SiSe (silicon monoselenide) [P63mc] / rev-vdW-DF2 / ΔE relative to Cmc21 487.6 meV atom⁻¹
MoP2 (molybdenum diphosphide) [Pa-3] / optB86b-vdW (remark: doubtful: it includes the strain energy of another functional's geometry) / ΔE relative to Cmc21 793.1 meV atom⁻¹